First-principles data

When Ag solute at a Σ27 [1$\bar{1}$0](115) symmetric tilt GB in FCC Cu (substituting for Cu 2.0 Å from the boundary plane, one solute atom per 1.00 nm²) is calculated with r2SCAN (remark: this method missed its lab check), the segregation energy relative to a substitutional site in bulk Cu (negative = favorable segregation) is -0.15 eV.